Simulation summary

1. trigonal dilithium hexafluorozirconate, -0.5% biaxial strain in the (0001) plane: GGA-PBEsol static dielectric constant 10
2. MgZn2O3 (space group P3m1): GGA-PBEsol (remark: doubtful) static dielectric constant 8